Computed values

Crystal	Space group	Method	Electric field gradient V_zz at Ba [×10²¹ V/m²]	Quadrupole asymmetry parameter for barium	Magnitude of e²qQ/h at the Ba site [MHz]	Maximum barium nuclear quadrupole resonance (NQR) frequency [MHz]
orthorhombic BaSm₂O₄	Pnma	r²SCAN	-7.30	0.18	41.7	20.9